DFT results

O/PtSi(011), Si-terminated, axes b < a < c, 1.58 nm² surface supercell | RPBE//rev-vdW-DF2 (remark: not checked against measurements; the surface itself rearranges) | average formation energy per adsorbed species at 5.1 per square nanometre, relative to O2 in the gas phase: -2.67 eV